First-principles data

| Crystal | System | Method | Remark | Result |
|---|---|---|---|---|
| hydroxylated α-cristobalite SiO2(101) with 4.9 single silanols per nm² | reaction O-Mn(EtCp)* + H2 → O-MnH* + EtCpH (co-reactant's ligand exchange; following O-H* + Mn(EtCp)2 → O-Mn(EtCp)* + EtCpH; the grafted Mn is bonded to one O and one OH of the surface), surface cell area 1.63 nm² | r2SCAN+rVV10 | not checked against measurements | reactant adsorption energy (negative if bound) -0.07 eV; energy change on going from the separated reactants to the separated products 1.29 eV; product-complex energy relative to the separated reactants (products adsorbed, not yet desorbed) 0.39 eV; energy needed to release the adsorbed product into the gas phase 0.89 eV |
| Ge(001)-(2×1) with all other surface sites capped by Cl | reaction C2H4(g) → C2H4* (addition to dangling bonds; one C atom bonds to each site) at the two atoms of one dimer (bare Ge and bare Ge), surface cell area 2.56 nm² | HSE06-D3(BJ)//r2SCAN+rVV10 with a ωB97M-V cluster correction | not checked against measurements | reactant adsorption energy (negative if bound) -1.08 eV; reaction energy from separated reactants to product -1.70 eV |
| clean Si(001)-2×1 | reaction B(CH3)3(g) → B(CH3)2* + CH3* (dissociative adsorption; the two halves go to the two atoms of one dimer) at whichever two nearby dimer atoms give the lowest path (bare Si and bare Si), 2.36 nm² cell | r2SCAN+rVV10 | not checked against measurements | E_ads before reaction (negative = bound) -0.60 eV; reaction energy ΔE (separated reactants → product) -2.17 eV |
| β-Si3N4(0001) with 6.0 NH2 and 6.0 NH per nm² | etch step (*N)2(*NH)Si(CF3) + H2O(g) → (*N)2(*NH)Si(OH) + CHF3(g) (H2O replacing CF3), 1.50 nm² cell | RPBE//r2SCAN+rVV10 | not checked against measurements | E_ads of the reactant (negative if bound) -0.04 eV; ΣE(isolated products) − ΣE(isolated reactants) -1.67 eV |
| amorphous HfO2 with 6.7 F/nm² | ligand transfer F* + SiCl(CH3)3 → Cl* + SiF(CH3)3, which hands Cl to a top Hf atom (originally bonded to 5 F and 1 O), surface unit cell of 1.19 nm² | rev-vdW-DF2//r2SCAN+rVV10 | not checked against measurements; one patch of a glass that a learned potential made; the surface is metastable, as it has a lower form | reactant adsorption energy before reaction (negative means binding) -0.74 eV; energy change of reaction, separated reactants to products after desorption -0.10 eV; final-state energy before desorption, relative to the separated reactants -0.61 eV; energy of the desorbed gaseous product relative to its adsorbed state 0.51 eV |